crystal, case, functional, remark, result
Ruddlesden-Popper-type Sr4Hf3O10, "film with 0% biaxial strain in the (001) plane, P21/c symmetry, ideal Ruddlesden-Popper frame with a ≤ b, single-domain state at constant strain and 0 K", r2SCAN+rVV10 with PBEsol's Born charges and ε∞, not checked against measurements; the Ruddlesden-Popper cell can't hold tilts that may lower it, isotropic average of the static dielectric tensor 24.9; static dielectric constant perpendicular to the film 18.9; zero-frequency relative permittivity along a 27.9; static dielectric tensor component εbb 27.9; static k value in the c direction 18.9
"Hf0.75Zr0.25O2 in the tetragonal P42/nmc structure with Ga replacing 12.5% of the cations, charge-balanced by vacancies on 3.12% of the O sites", "zero external stress, random alloy modelled by one Hf21Zr7Ga4O62 SQS", DFT (r2SCAN), "the same calculation in r2SCAN+rVV10 missed its lab check; the tetragonal cell is distorted, and is tetragonal only on average", "tr(ε^S)/3 (static, relative) 26.4; lowest principal static dielectric constant at constant strain 23.1; intermediate principal static dielectric constant (strain-clamped) 26.3; largest principal static dielectric constant at fixed strain 30.0"
Hf0.75Zr0.25O2:Ti (3.12 cat%) in the monoclinic P21/c phase, "zero external stress, random alloy modelled by one Hf23Zr8TiO64 SQS", DFT (r2SCAN), -, "tr(ε^S)/3 (static, relative) 18.9; lowest principal static dielectric constant at constant strain 15.4; intermediate principal static dielectric constant (strain-clamped) 19.6; largest principal static dielectric constant at fixed strain 21.7"
perovskite BaTiO3 with 1 Pb for Ba in 8 formula units, "stress-free, space group R3m, pseudocubic axes a ≤ b ≤ c, single domain at 0 K and fixed strain", DFT (PBEsol), "the same calculation in r2SCAN+rVV10 missed its lab check; the cell is polar, so this may be a frozen ferroelectric's response", isotropic average of the static dielectric tensor 72.8; zero-frequency relative permittivity along a 72.8; static dielectric tensor component εbb 72.8; static k value in the c direction 72.8
polar orthorhombic (Pca21) Hf0.5Zr0.5O2 with Ba on 6.25% of the cation sites and compensating vacancies on 3.12% of the O sites, "(111) epitaxial film, 0% biaxial strain, alloy modeled by one Hf15Zr15Ba2O62 SQS", DFT (PBEsol), not checked against measurements, "tr(ε^S)/3 (static, relative) 24.9; clamped out-of-plane dielectric constant of the film (static) 25.6; mean electronic dielectric constant 5.26; static dielectric constant for E ∥ a (long axis), clamped cell 22.6; static dielectric constant along b at fixed strain 25.2; static k value along the polar c axis at fixed strain 26.8"
"lanthanum and vanadium co-doped Hf0.5Zr0.5O2, monoclinic P21/c polymorph, 9.38% and 9.38% of cation sites respectively", "zero external stress, random alloy modelled by one Hf13Zr13La3V3O64 SQS", DFT-LDA, -, "tr(ε^S)/3 (static, relative) 24.4; lowest principal static dielectric constant at constant strain 20.0; intermediate principal static dielectric constant (strain-clamped) 25.8; largest principal static dielectric constant at fixed strain 27.5"
rutile TiO2 codoped with 1 Sc_Ti and 1 P_Ti per 16 f.u., "lowest-energy arrangement found, fully relaxed cell, space group Fmm2, ideal rutile cell axes a ≤ b, monodomain at 0 K, strain held fixed", r2SCAN+rVV10 with PBEsol's Born charges and ε∞, "this method missed its lab check; a very soft mode makes the permittivity uncertain along one axis; functionals disagree on whether it's polar; the cell is polar, so this may be a frozen ferroelectric's response; undoped rutile TiO2 comes out much too soft", isotropic average of the static dielectric tensor 357; zero-frequency relative permittivity along a 228; static dielectric tensor component εbb 228; static k value in the c direction 610
polar orthorhombic (Pca21) HfO2 with C on 1.56% of the anion sites and compensating vacancies on 1.56% of the O sites, "stress-free, Hf32CO62 cell", DFT (r2SCAN), -, "tr(ε^S)/3 (static, relative) 22.9; static dielectric constant for E ∥ a (long axis), clamped cell 19.2; static dielectric constant along b at fixed strain 25.1; static k value along the polar c axis at fixed strain 24.5"
perovskite BaTiO3 with 1 Ba replaced by Bi and 1 Ti by Sc in a supercell of 8 formula units, "one SQS supercell relaxed to zero stress, R3m symmetry, apc ≤ bpc ≤ cpc, monodomain, fixed-strain response at T = 0 K", DFT (PBEsol), "the same calculation in r2SCAN+rVV10 missed its lab check; the cell is polar, so this may be a frozen ferroelectric's response", isotropic average of the static dielectric tensor 50.6; zero-frequency relative permittivity along a 50.6; static dielectric tensor component εbb 50.6; static k value in the c direction 50.6
polar Pca2₁ HfO2 with cation-site fractions of 12.5% Al and 6.25% Mo, "zero external stress, random alloy modelled by one Hf26Al4Mo2O64 SQS", r2SCAN+rVV10, -, "tr(ε^S)/3 (static, relative) 24.2; static dielectric constant for E ∥ a (long axis), clamped cell 18.6; static dielectric constant along b at fixed strain 27.0; static k value along the polar c axis at fixed strain 26.9"
"monoclinic HfO2, space group P21/c, doped with holmium (18.8% of cation sites) and containing 4.69% compensating oxygen vacancies", "zero external stress, random alloy modelled by one Hf26Ho6O61 SQS", DFT-LDA, -, "tr(ε^S)/3 (static, relative) 16.7; lowest principal static dielectric constant at constant strain 14.9; intermediate principal static dielectric constant (strain-clamped) 17.1; largest principal static dielectric constant at fixed strain 18.2"
rutile TiO2 codoped with 1 Mg_Ti and 2 Sb_Ti per 16 f.u., "minimum-energy configuration among those tried, relaxed to σ = 0, SG P1, ideal rutile axes a ≤ b, one domain, 0 K, constant strain", DFT (PBEsol), "the same calculation in r2SCAN+rVV10 missed its lab check; the rutile cell can't hold a distortion that may lower it; a very soft mode makes the permittivity uncertain along one axis; functionals disagree on whether it's polar; the cell is polar, so this may be a frozen ferroelectric's response; undoped rutile TiO2 comes out much too soft", isotropic average of the static dielectric tensor 274; zero-frequency relative permittivity along a 107; static dielectric tensor component εbb 109; static k value in the c direction 610